Within MS1, hexagonal RbFeI3 [P63/mmc, hexagonal] (spin-parallel state) is found to have a computed band gap of 0.76 eV.